Relaxed structures from a DFT study of CH3 adsorbed on Si-terminated NbSi2(10-12) precovered with 5.2 I per nm²

They can include metastable forms and reference structures, such as a clean host or a free molecule. Learned potentials proposed many of the starting structures, and made any amorphous part.

A slab (CH3I8Nb27Si60), relaxed in rev-vdW-DF2 with the first 45 atoms held:
99
Lattice="14.3393 0 0 -4.658 10.7008 0 0 0 22.5" pbc="T T F"
Si 10.837 1.617 6
Si 6.56 2.243 6.037
Si -0.275 5.184 6
Si 9.787 5.81 6.037
Si 2.952 8.751 6
Si -1.325 9.377 6.037
Si 13.782 0.504 6.487
Si 2.67 4.071 6.487
Si 5.897 7.638 6.487
Nb 8.364 0.541 6.881
Si 4.105 1.081 6.863
Nb 11.592 4.108 6.881
Si 7.332 4.648 6.863
Nb 0.479 7.674 6.881
Si 10.559 8.215 6.863
Nb 0.284 2.986 7.313
Nb 3.511 6.553 7.313
Nb 6.738 10.12 7.313
Nb 1.702 0.082 7.744
Nb 4.929 3.648 7.744
Nb 8.156 7.215 7.744
Si 9.119 3.031 7.763
Si -1.993 6.598 7.763
Si 1.234 10.165 7.763
Si 12.238 1.901 8.138
Si 1.126 5.468 8.138
Si 4.353 9.035 8.138
Si 6.803 2.023 8.588
Si 2.526 2.649 8.626
Si 10.03 5.59 8.588
Si 5.753 6.216 8.626
Si -1.082 9.157 8.588
Si 8.981 9.783 8.626
Si 9.748 0.911 9.076
Si -1.364 4.478 9.076
Si 1.863 8.045 9.076
Nb 4.331 0.947 9.47
Si 0.071 1.487 9.451
Nb 7.558 4.514 9.47
Si 3.298 5.054 9.451
Nb 10.785 8.081 9.47
Si 6.525 8.621 9.451
Nb 10.589 3.393 9.901
Nb -0.523 6.96 9.901
Nb 2.704 10.526 9.901
Nb 12.012 0.503 10.285
Si 5.093 3.432 10.329
Nb 0.897 4.068 10.285
Si 8.319 6.999 10.326
Nb 4.127 7.635 10.285
Si -2.791 10.566 10.326
Si 8.223 2.297 10.706
Si 11.452 5.865 10.702
Si 0.339 9.43 10.706
Si 1.724 6.633 11.147
Si 4.951 10.201 11.148
Si 2.686 2.412 11.24
Si 12.843 3.075 11.162
Si 5.913 5.979 11.244
Si 9.14 9.546 11.24
Si -2.149 8.441 11.749
Si 5.735 1.31 11.753
Si 8.957 4.88 11.754
Nb 0.278 1.384 11.987
Nb 3.499 4.951 11.995
Nb 6.729 8.521 11.995
Si 10.479 1.852 12.178
Si -0.638 5.414 12.184
Si 2.59 8.989 12.176
Nb 3.353 0.205 12.436
Nb 6.576 3.773 12.444
Nb 9.806 7.343 12.437
Nb 8.008 0.812 12.842
Nb 11.233 4.378 12.831
Nb 0.121 7.943 12.841
Si 12.279 0.366 12.902
Si 1.145 3.906 12.907
Si 4.385 7.493 12.91
Si 4.21 2.755 13.11
Si 7.446 6.326 13.11
Si -3.663 9.889 13.102
Si 8.92 3.113 13.513
Si -2.199 6.674 13.513
Si 1.028 10.243 13.516
Si 2.12 6.453 13.731
Si 5.367 10.045 13.734
Si -1.109 2.865 13.78
I 3.172 1.5 15.135
I 6.409 5.09 15.122
I 9.633 8.648 15.119
I 6.944 0.442 15.561
C -0.805 2.42 15.604
I 10.187 4.01 15.575
I -0.943 7.573 15.563
H 0.067 1.756 15.697
H 12.651 1.915 16.027
H -0.612 3.341 16.179
I 2.545 5.786 16.166
I 5.817 9.451 16.182

A slab (CH3I8Nb27Si60), relaxed in rev-vdW-DF2 with the first 45 atoms held:
99
Lattice="14.3393 0 0 -4.658 10.7008 0 0 0 22.5" pbc="T T F"
Si 10.837 1.617 6
Si 6.56 2.243 6.037
Si -0.275 5.184 6
Si 9.787 5.81 6.037
Si 2.952 8.751 6
Si -1.325 9.377 6.037
Si 13.782 0.504 6.487
Si 2.67 4.071 6.487
Si 5.897 7.638 6.487
Nb 8.364 0.541 6.881
Si 4.105 1.081 6.863
Nb 11.592 4.108 6.881
Si 7.332 4.648 6.863
Nb 0.479 7.674 6.881
Si 10.559 8.215 6.863
Nb 0.284 2.986 7.313
Nb 3.511 6.553 7.313
Nb 6.738 10.12 7.313
Nb 1.702 0.082 7.744
Nb 4.929 3.648 7.744
Nb 8.156 7.215 7.744
Si 9.119 3.031 7.763
Si -1.993 6.598 7.763
Si 1.234 10.165 7.763
Si 12.238 1.901 8.138
Si 1.126 5.468 8.138
Si 4.353 9.035 8.138
Si 6.803 2.023 8.588
Si 2.526 2.649 8.626
Si 10.03 5.59 8.588
Si 5.753 6.216 8.626
Si -1.082 9.157 8.588
Si 8.981 9.783 8.626
Si 9.748 0.911 9.076
Si -1.364 4.478 9.076
Si 1.863 8.045 9.076
Nb 4.331 0.947 9.47
Si 0.071 1.487 9.451
Nb 7.558 4.514 9.47
Si 3.298 5.054 9.451
Nb 10.785 8.081 9.47
Si 6.525 8.621 9.451
Nb 10.589 3.393 9.901
Nb -0.523 6.96 9.901
Nb 2.704 10.526 9.901
Nb 12.012 0.503 10.285
Si 5.093 3.432 10.329
Nb 0.897 4.068 10.285
Si 8.319 6.999 10.326
Nb 4.127 7.635 10.285
Si -2.792 10.567 10.326
Si 8.223 2.297 10.706
Si 11.452 5.865 10.702
Si 0.339 9.43 10.705
Si 1.724 6.634 11.148
Si 4.95 10.201 11.148
Si 2.685 2.413 11.241
Si 12.843 3.076 11.162
Si 5.912 5.979 11.245
Si 9.14 9.546 11.24
Si -2.149 8.442 11.749
Si 5.734 1.311 11.753
Si 8.957 4.88 11.754
Nb 0.277 1.384 11.987
Nb 3.499 4.951 11.995
Nb 6.729 8.521 11.995
Si 10.479 1.852 12.179
Si -0.637 5.414 12.185
Si 2.59 8.989 12.176
Nb 3.353 0.205 12.437
Nb 6.576 3.773 12.444
Nb 9.806 7.343 12.436
Nb 8.007 0.813 12.841
Nb 11.233 4.378 12.83
Nb 0.121 7.944 12.841
Si 12.281 0.365 12.902
Si 1.146 3.905 12.906
Si 4.386 7.494 12.911
Si 4.21 2.756 13.111
Si 7.446 6.327 13.11
Si -3.664 9.889 13.102
Si 8.92 3.114 13.512
Si -2.199 6.674 13.512
Si 1.028 10.244 13.515
Si 2.116 6.449 13.729
Si 5.365 10.045 13.73
Si -1.111 2.865 13.779
I 3.17 1.499 15.135
I 6.41 5.089 15.122
I 9.634 8.647 15.119
I 6.944 0.441 15.561
C -0.815 2.409 15.603
I 10.189 4.009 15.574
I -0.944 7.574 15.563
H 0.061 1.752 15.698
H 12.642 1.892 16.011
H -0.637 3.327 16.187
I 2.548 5.792 16.165
I 5.826 9.467 16.179

A slab (CH3I8Nb27Si60), relaxed in rev-vdW-DF2 with the first 45 atoms held:
99
Lattice="14.3393 0 0 -4.658 10.7008 0 0 0 22.5" pbc="T T F"
Si 10.837 1.617 6
Si 6.56 2.243 6.037
Si -0.275 5.184 6
Si 9.787 5.81 6.037
Si 2.952 8.751 6
Si -1.325 9.377 6.037
Si 13.782 0.504 6.487
Si 2.67 4.071 6.487
Si 5.897 7.638 6.487
Nb 8.364 0.541 6.881
Si 4.105 1.081 6.863
Nb 11.592 4.108 6.881
Si 7.332 4.648 6.863
Nb 0.479 7.674 6.881
Si 10.559 8.215 6.863
Nb 0.284 2.986 7.313
Nb 3.511 6.553 7.313
Nb 6.738 10.12 7.313
Nb 1.702 0.082 7.744
Nb 4.929 3.648 7.744
Nb 8.156 7.215 7.744
Si 9.119 3.031 7.763
Si -1.993 6.598 7.763
Si 1.234 10.165 7.763
Si 12.238 1.901 8.138
Si 1.126 5.468 8.138
Si 4.353 9.035 8.138
Si 6.803 2.023 8.588
Si 2.526 2.649 8.626
Si 10.03 5.59 8.588
Si 5.753 6.216 8.626
Si -1.082 9.157 8.588
Si 8.981 9.783 8.626
Si 9.748 0.911 9.076
Si -1.364 4.478 9.076
Si 1.863 8.045 9.076
Nb 4.331 0.947 9.47
Si 0.071 1.487 9.451
Nb 7.558 4.514 9.47
Si 3.298 5.054 9.451
Nb 10.785 8.081 9.47
Si 6.525 8.621 9.451
Nb 10.589 3.393 9.901
Nb -0.523 6.96 9.901
Nb 2.704 10.526 9.901
Nb 12.01 0.504 10.284
Si 5.097 3.434 10.331
Nb 0.9 4.067 10.285
Si 8.32 6.996 10.33
Nb 4.127 7.636 10.286
Si -2.792 10.567 10.328
Si 8.221 2.292 10.695
Si 11.447 5.865 10.702
Si 0.339 9.431 10.708
Si 12.836 3.068 11.143
Si 4.951 10.205 11.149
Si 2.688 2.413 11.246
Si 5.912 5.974 11.247
Si 1.725 6.638 11.152
Si 9.137 9.548 11.242
Si 5.733 1.312 11.751
Si 8.952 4.86 11.763
Si -2.154 8.443 11.756
Nb 0.272 1.39 11.996
Nb 3.501 4.953 11.996
Nb 6.726 8.521 11.995
Si 10.443 1.863 12.167
Si -0.645 5.425 12.166
Si 2.593 8.994 12.186
Nb 3.35 0.206 12.441
Nb 6.593 3.767 12.446
Nb 9.802 7.34 12.443
Nb 8.009 0.835 12.832
Nb 11.231 4.378 12.819
Nb 0.119 7.946 12.843
Si 12.26 0.368 12.902
Si 1.15 3.936 12.91
Si 4.389 7.488 12.909
Si 4.219 2.76 13.116
Si 7.447 6.324 13.108
Si -3.67 9.892 13.105
Si -2.203 6.671 13.523
Si 1.032 10.252 13.517
Si 8.962 3.135 13.589
Si -1.132 2.891 13.726
Si 2.128 6.465 13.74
Si 5.343 10.033 13.732
H 10.922 4.392 14.935
I 3.127 1.527 15.113
C 9.952 3.81 15.075
I 6.442 5.069 15.136
I 9.608 8.675 15.116
I 6.922 0.488 15.559
I -0.944 7.584 15.563
H 10.268 2.953 15.692
H 9.33 4.498 15.664
I -0.84 2.312 16.189
I 2.574 5.825 16.166
I 5.764 9.394 16.165

A slab (I8Nb27Si60), relaxed in rev-vdW-DF2 with the first 45 atoms held:
95
Lattice="14.3393 0 0 -4.658 10.7008 0 0 0 22.5" pbc="T T F"
Si 10.837 1.617 6
Si 6.56 2.243 6.037
Si -0.275 5.184 6
Si 9.787 5.81 6.037
Si 2.952 8.751 6
Si -1.325 9.377 6.037
Si 13.782 0.504 6.487
Si 2.67 4.071 6.487
Si 5.897 7.638 6.487
Nb 8.364 0.541 6.881
Si 4.105 1.081 6.863
Nb 11.592 4.108 6.881
Si 7.332 4.648 6.863
Nb 0.479 7.674 6.881
Si 10.559 8.215 6.863
Nb 0.284 2.986 7.313
Nb 3.511 6.553 7.313
Nb 6.738 10.12 7.313
Nb 1.702 0.082 7.744
Nb 4.929 3.648 7.744
Nb 8.156 7.215 7.744
Si 9.119 3.031 7.763
Si -1.993 6.598 7.763
Si 1.234 10.165 7.763
Si 12.238 1.901 8.138
Si 1.126 5.468 8.138
Si 4.353 9.035 8.138
Si 6.803 2.023 8.588
Si 2.526 2.649 8.626
Si 10.03 5.59 8.588
Si 5.753 6.216 8.626
Si -1.082 9.157 8.588
Si 8.981 9.783 8.626
Si 9.748 0.911 9.076
Si -1.364 4.478 9.076
Si 1.863 8.045 9.076
Nb 4.331 0.947 9.47
Si 0.071 1.487 9.451
Nb 7.558 4.514 9.47
Si 3.298 5.054 9.451
Nb 10.785 8.081 9.47
Si 6.525 8.621 9.451
Nb 10.589 3.393 9.901
Nb -0.523 6.96 9.901
Nb 2.704 10.526 9.901
Nb 12.008 0.494 10.281
Si 5.093 3.433 10.326
Nb 0.903 4.073 10.285
Si 8.322 7.001 10.323
Nb 4.127 7.636 10.288
Si -2.787 10.567 10.322
Si 8.221 2.296 10.706
Si 11.452 5.859 10.707
Si 0.339 9.432 10.703
Si 12.83 3.047 11.122
Si 1.727 6.639 11.148
Si 4.952 10.202 11.147
Si 2.686 2.409 11.237
Si 5.914 5.977 11.241
Si 9.141 9.546 11.24
Si 5.735 1.309 11.749
Si 8.952 4.878 11.742
Si -2.146 8.443 11.743
Nb 0.279 1.38 11.999
Nb 3.502 4.954 11.993
Nb 6.73 8.521 11.993
Si 10.482 1.861 12.181
Si -0.624 5.429 12.183
Si 2.587 8.992 12.174
Nb 3.352 0.205 12.435
Nb 6.574 3.773 12.442
Nb 9.805 7.342 12.438
Nb 8.004 0.811 12.841
Nb 0.122 7.95 12.838
Si 12.253 0.323 12.911
Si 1.186 3.945 12.907
Nb 11.212 4.398 12.865
Si 4.389 7.5 12.909
Si 4.208 2.752 13.111
Si 7.444 6.327 13.111
Si -3.655 9.881 13.101
Si -1.154 2.904 13.525
Si 8.905 3.105 13.515
Si -2.197 6.697 13.515
Si 1.024 10.252 13.514
Si 2.147 6.49 13.736
Si 5.322 9.998 13.735
I 3.125 1.508 15.125
I 6.38 5.094 15.11
I 9.623 8.652 15.118
I 6.923 0.462 15.559
I 10.129 4.035 15.588
I -0.943 7.607 15.561
I 2.565 5.844 16.17
I 5.777 9.389 16.174
